Within DFT-r2SCAN, La6RhGe2S14 (P1) is found to have a stiffness coefficient c45 of 0.4 GPa, a stiffness coefficient c46 of -1.0 GPa and a stiffness coefficient c56 of 0.4 GPa.
V4O5F7 (P1) was studied in r2SCAN+U, where its V–O nearest-neighbor distance equals 1.60 Å and its V–F nearest-neighbor distance equals 1.91 Å.
Within r2SCAN+rVV10, K4ScNp3S8 (R-3m) is found to have a N_v at 300 K of 5.6e+19 cm^-3, a separation of the two highest valence bands in the VBM spin channel of 0.00 eV and an energy offset to the valence-band maximum of the other spin channel of 2.21 eV.
La5Au2O2 (Fmmm) was studied in r2SCAN+rVV10, where its total magnetic moment per atom equals 0.07 μ_B/atom.
Within DFT-r2SCAN, La4Ni2Zn3 (C2/m) is found to have an average atomic basin volume of lanthanum from Bader analysis of 26.8 Å³, an average atomic basin volume of nickel from Bader analysis of 19.0 Å³ and an average atomic basin volume of zinc from Bader analysis of 20.9 Å³.
La2CuGa (Pmmn) was studied in DFT-r2SCAN, where its volume per atom equals 24.9 Å³/atom.
KNa3TcO5 (C2/m) was studied in DFT-r2SCAN, where its largest sphere-integrated spin magnetic moment equals 0.44 Bohr magnetons.
Rh2PdInB (P4/mmm) was studied in DFT-r2SCAN, where its average interband ε₂ between 800 and 2500 nm equals 37.
Within r2SCAN+rVV10, Ca6SiBi2 (P-62m) is found to have a total m_s (with SOC) of 2.02 μB per formula unit.
Within DFT-r2SCAN, EuMg2Si2 (I4/mmm) is found to have a spectral reflectance R(λ) at 450 nm of 44 %, a spectral reflectance R(λ) at 550 nm of 47 %, a spectral reflectance R(λ) at 633 nm of 45 % and a spectral reflectance R(λ) at 650 nm of 44 %.
Within DFT-r2SCAN, Mg6PtGa2 (P-62m) is found to have an average atomic basin volume of magnesium from Bader analysis of 7.2 Å³, an average atomic basin volume of platinum from Bader analysis of 45.9 Å³ and an average atomic basin volume of gallium from Bader analysis of 41.3 Å³.
Within DFT-HSE06, BaP6N12H4 (Fmm2) is found to have a calculated E_g^dir of 5.77 eV and a calculated E_gap with SO coupling of 5.77 eV.
Mg2Rh3Bi (P-3m1) was studied in DFT-r2SCAN, where its V_zz at the Mg nucleus equals 0.20 ×10²¹ V/m², its electric field gradient asymmetry η at the magnesium nucleus equals 0.00, its magnitude of e²qQ/h at the Mg site equals 0.953 MHz, its frequency of the uppermost Mg NQR line equals 0.286 MHz, its V_zz at the Bi nucleus equals -1.73 ×10²¹ V/m² and its electric field gradient asymmetry η at the bismuth nucleus equals 0.00.
Within r2SCAN+rVV10, TlPmSiS4 (P21/m) is found to have a Tl 6s PDOS per atom integrated over occupied states of 1.9, an occupied Tl 6s band centre relative to the VBM of -3.55 eV, a Tl 6p PDOS per atom integrated over occupied states of 0.8, a Pm 5d PDOS per atom integrated over occupied states of 1.7, a Si 3p PDOS per atom integrated over occupied states of 2.2 and a S 3p PDOS per atom integrated over occupied states of 4.7.
Within r2SCAN+rVV10, CsLiCeCl6 (P-31c) is found to have a volume per atom of 33.4 Å³/atom.
The 193Ir Mössbauer spectrum of Ca2Ir4GeP3 (P-4m2) was studied in DFT-r2SCAN, where its average isomer shift relative to Ir metal equals -0.03 mm/s.
Ca2MgAl (P4/mmm) was studied in DFT-r2SCAN, where its Ca 3d PDOS at E_F (states/eV/Ca atom) equals 0.43 and its Al 3p PDOS at E_F (states/eV/Al atom) equals 0.73.
Within r2SCAN+rVV10, Ag2AlSbSe4 (P1) is found to have a volume per atom of 25.4 Å³/atom.
Ti2V2O7 (P1) was studied in r2SCAN+U, where its magnetic ordering temperature in the mean-field approximation equals 614 K, its θ_CW equals 614 K and its magnon band width equals 317 meV.
Ba3YInS6 (R-3c) was studied in r2SCAN+rVV10, where its bulk-to-shear modulus ratio equals 1.76, its longitudinal wave speed c_L equals 4.57 km/s, its speed of sound (transverse waves) equals 2.60 km/s, its mean acoustic wave velocity equals 2.89 km/s, its Debye temperature T_D equals 288 K and its κ_min equals 0.61 W/mK.
Within DFT-r2SCAN, CaBi3Ru4O14 (C2) is found to have a total magnetic moment per atom of 0.03 μ_B/atom.
HfSeS (P3m1) was studied in r2SCAN+rVV10 shifted to the HSE06 gap, where its long-wavelength limit of the optical refractive index n_∞ equals 2.93, its electronic dielectric constant equals 8.57, its index of refraction at 589 nm equals 3.47, its optical birefringence (λ → ∞) equals 0.465, its birefringence (λ = 589 nm) equals 0.798 and its direct absorption edge (α = 1 μm⁻¹) equals 2.45 eV. Experimentally, HfSeS (CdI2 type, P-3m1) has an electronic permittivity of 9.8 (in the basal plane, 298 K, infrared reflectance).
Within DFT-r2SCAN, perovskite strontium tantalum oxynitride is found to have an electron effective mass m_n* (density of states) of 0.99 m0, an effective density of states in the conduction band at 300 K of 2.5e+19 cm^-3, a splitting between the lowest and second-lowest conduction bands of 0.01 eV, a hole effective mass of 0.41 m0, a hole density-of-states effective mass of 0.88 m0 and a N_v at 300 K of 2.1e+19 cm^-3.
LaCu2In3 (P6/mmm) was studied in DFT-r2SCAN, where its shear elastic modulus equals 40.7 GPa, its elastic modulus (E) equals 104 GPa, its Poisson's ratio (μ) equals 0.28, its theoretical density equals 7.89 g/cm³, its modulus of hydrostatic compression equals 77.6 GPa and its universal anisotropy index (5G_V/G_R + K_V/K_R − 6) equals 0.10.